DFT results

Calculations on interstitial O near the interface of amorphous Al2O3 on amorphous InGaZn4O7 (4.3 Å into the amorphous InGaZn4O7 from interface 1, bonded to 1 Ga + 1 In + 2 Zn at charge 0, bonded to 2 Al + 1 In + 1 Zn at charge -2) with DFT-r2SCAN (remark: one site in one model; a metastable level in HSE06; the glass itself may hold the carrier; the defect moves or rebonds away from this site; its depth differs with its charge; the same calculation in HSE06 missed its lab check) yield a (0/-1) charge transition level above the a-InGaZn₄O₇ VBM of 1.22 eV.
With DFT-HSE06, we obtain for Ga_Hf point defect close to the interface of amorphous HfO₂ on amorphous InGaZn₄O₇ (at a depth of 2.1 Å in amorphous HfO₂ from interface 2, 8-fold coordinated by O) (remark: one site in one model; a metastable level; involves a charge at which the stack's own anions bond to each other; this method missed its lab check) a (+1/0) charge transition level above the a-InGaZn₄O₇ VBM of 2.45 eV, a separation between the amorphous InGaZn₄O₇ conduction-band edge and the +1/0 trap level, E_C − E_t of 0.03 eV, a (+1/0) charge transition level above the a-HfO₂ VBM of 2.41 eV and a separation between the amorphous HfO₂ conduction-band edge and the +1/0 trap level, E_C − E_t of 3.15 eV.